Computed values

r2SCAN gives AuNbRhTa (space group P4mm, #99) a Ta 5d partial density of states at the Fermi level per eV per Ta atom of 0.56, a Nb 4d partial density of states at the Fermi level per eV per Nb atom of 1.25, a Rh 4d partial density of states at the Fermi level per eV per Rh atom of 0.38 and an Au 5d partial density of states at the Fermi level per eV per Au atom of 0.10. r2SCAN gives Al$_3$Sc$_2$Zn (space group R$\bar{3}$m, #166) a scandium site moment of 0.12 μ_B.